DFT results

Crystal	Space group	Functional	Calculated band gap [eV]
Mo3ReS6Se2	P3m1	TPSS	0.00